Crystal & Functional & Result \\
\hline
Pm-3m SrTiO3(110) on I41/amd ScVO4(101) & r2SCAN+rVV10 with HSE06 band edges & valence band discontinuity ΔE_v (positive if higher in SrTiO3) 0.33 eV; conduction band discontinuity ΔE_c (positive if higher in SrTiO3) -0.47 eV \\
rhombohedral BiFeO3(11-20)/cubic Na2S(110) & r2SCAN+rVV10 with HSE06 band edges & valence band discontinuity ΔE_v (positive if higher in BiFeO3) 0.06 eV; conduction band discontinuity ΔE_c (positive if higher in BiFeO3) -0.15 eV \\
mullite-type Bi2Al4O9(010)/tetragonal InGaSb2(100) [zincblende (110)] & r2SCAN+rVV10 with HSE06 band edges & valence band discontinuity ΔE_v (positive if higher in Bi2Al4O9) -2.84 eV; conduction band discontinuity ΔE_c (positive if higher in Bi2Al4O9) 0.91 eV \\
InSe(0001) (P-6m2)/orthorhombic GeS(001) & r2SCAN+rVV10 with HSE06 band edges & valence band discontinuity ΔE_v (positive if higher in InSe) -0.61 eV; conduction band discontinuity ΔE_c (positive if higher in InSe) -1.19 eV \\